{"formula": "As₂PtRb₂", "sg": "Cmcm", "xc": "r2SCAN", "density [g/cm³]": 5.53, "energy above competing phases [meV/atom]": 6, "cohesive energy [eV/atom]": 3.20}